Calculated properties

DFT-r2SCAN gives Sr2Pt8Ge [Amm2] an electrons per atom (filled shells, Pt 5d) of 9.1, a band centre from the Fermi level (filled shells, Pt 5d) of -3.02 eV, an electrons per atom (filled shells, Ge 4s) of 1.4, a band centre from the Fermi level (filled shells, Ge 4s) of -9.50 eV, an electrons per atom (filled shells, Ge 4p) of 2.9 and a band centre from the Fermi level (filled shells, Ge 4p) of -4.02 eV.
DFT-r2SCAN gives HoPtBi [F-43m] an electrons per atom (filled shells, Bi 6p) of 3.5 and a band centre from the Fermi level (filled shells, Bi 6p) of -3.51 eV.
DFT-r2SCAN predicts that Ba3Pd2 [R-3] has an electrons per atom (filled shells, Ba 5p) of 6.0, a band centre from the Fermi level (filled shells, Ba 5p) of -14.19 eV, an electrons per atom (filled shells, Pd 4d) of 9.7 and a band centre from the Fermi level (filled shells, Pd 4d) of -2.64 eV.
r2SCAN+U predicts that La5Mo2O12 [#1] has an electrons per atom (filled shells, La 5d) of 1.1, a band centre from the valence band top (filled shells, La 5d) of -3.36 eV, an electrons per atom (filled shells, La 4f) of 0.2, a band centre from the valence band top (filled shells, La 4f) of -2.46 eV, an electrons per atom (filled shells, Mo 4d) of 3.6 and a band centre from the valence band top (filled shells, Mo 4d) of -4.33 eV.
DFT-r2SCAN predicts that Ti13S24 [#2] has an electrons per atom (filled shells, Ti 3d) of 2.7, an electrons per atom (filled shells, S 3p) of 4.6 and a band centre from the Fermi level (filled shells, S 3p) of -3.55 eV.
DFT-r2SCAN gives ordered Ta0.5Nb1.5Se [#12] an electrons per atom (filled shells, Ta 5d) of 4.0, a band centre from the Fermi level (filled shells, Ta 5d) of -2.22 eV, an electrons per atom (filled shells, Nb 4d) of 4.3, a band centre from the Fermi level (filled shells, Nb 4d) of -2.46 eV, an electrons per atom (filled shells, Se 4p) of 4.3 and a band centre from the Fermi level (filled shells, Se 4p) of -5.04 eV.
r2SCAN+rVV10 gives Sr2PaNpS6 [P21/c] an electrons per atom (filled shells, S 3p) of 4.7 and a band centre from the valence band top (filled shells, S 3p) of -3.00 eV.
DFT-r2SCAN predicts that La2RuCuN [#123] has an electrons per atom (filled shells, Cu 3d) of 9.7, a band centre from the Fermi level (filled shells, Cu 3d) of -2.91 eV, an electrons per atom (filled shells, N 2p) of 3.9 and a band centre from the Fermi level (filled shells, N 2p) of -4.89 eV.
r2SCAN+rVV10 predicts that CsTlGeOSe2 [#12] has an electrons per atom (filled shells, Se 4p) of 4.6 and a band centre from the valence band top (filled shells, Se 4p) of -1.61 eV.
DFT-r2SCAN gives IrPdZnSn [#119] an electrons per atom (filled shells, Sn 5s) of 1.4, a band centre from the Fermi level (filled shells, Sn 5s) of -9.00 eV, an electrons per atom (filled shells, Sn 5p) of 2.9 and a band centre from the Fermi level (filled shells, Sn 5p) of -4.85 eV.
DFT-r2SCAN gives Ba8NiAu3 [#21] an electrons per atom (filled shells, Ba 5p) of 6.0, a band centre from the Fermi level (filled shells, Ba 5p) of -14.56 eV, an electrons per atom (filled shells, Ni 3d) of 9.2, a band centre from the Fermi level (filled shells, Ni 3d) of -1.51 eV, an electrons per atom (filled shells, Au 5d) of 9.8 and a band centre from the Fermi level (filled shells, Au 5d) of -4.93 eV.
DFT-r2SCAN gives Cs2Rb3KF6 [#12] an electrons per atom (filled shells, Cs 5p) of 5.9, a band centre from the valence band top (filled shells, Cs 5p) of -5.22 eV, an electrons per atom (filled shells, Rb 4p) of 6.0, a band centre from the valence band top (filled shells, Rb 4p) of -7.58 eV, an electrons per atom (filled shells, K 3p) of 6.0 and a band centre from the valence band top (filled shells, K 3p) of -10.36 eV.